Simulation summary

| compound | symmetry | system | functional | remark | result |
|---|---|---|---|---|---|
| CuPt-ordered In2AsSb | R3m | - | DFT-r2SCAN | - | cell volume per atom 32 Å³/atom |
| triclinic InYGeSiO7 | P1, #1 | under biaxial strain of -1% in the (001) plane | HSE06@PBE | - | calculated smallest direct gap 4.891 eV |
| ordered InSe0.5S0.5 | - | sheet, both in-plane lattice constants changed by -1.5% | DFT-PBE | doubtful | valence band maximum below the vacuum level 6.3 eV |
| rhombohedral ordered In0.5GaAl0.5O3 | R3, #146 | - | DFT-PBEsol | - | mh* (harmonic average over directions) 1.692 m_0 |
| monoclinic Ni3PtGeSi3 | Pm, #6 | under biaxial strain of +2% in the (010) plane | PET-OMat-S (machine-learned potential) | - | cell volume per atom 13 Å³/atom |
| tetragonal AlW | P4/mmm, #123 | - | DFT-PBE | - | cell volume per atom 16 Å³/atom |
| orthorhombic Cr3NbC4 | Pmmm, #47 | using the VCr3C4 cell parameters | DFT-PBEsol | - | net magnetic moment μ 0.2 μ_B/atom |
| CrB-type tungsten monoboride | - | - | DFT-PBE | - | DOS near EF (about ±0.2 eV) 0.391 states/eV per atom; average vF 6.724 10⁵ m/s |
| tetragonal ZnPdMn2 | P4/mmm, #123 | under biaxial strain of +1% in the (001) plane | vdW-DF-C09 | - | DOS near EF (about ±0.4 eV) 0.823 states/eV per atom; maximum site-projected spin moment 3.777 μ_B |
| trigonal ZrHf2O6 | P-3m1, #164 | - | HSE06@PBE | - | calculated E_gap 5.5 eV |
| monoclinic BiInAu3 | P2/m, #10 | under biaxial strain of -1% in the (001) plane | DFT-PBEsol | - | first-shell Au bond distance (max.) 3.525 Å; out-of-plane strain ε⊥ for the (001) orientation 1.375 % |
| trigonal ordered Na0.5Li0.5Te0.25Se0.75 | P3m1, #156 | - | MACE-MPA-0+D3(BJ) (machine-learned potential) | - | lowest optical-branch frequency at the BZ center (negative for an imaginary mode) -25.59 cm^-1 |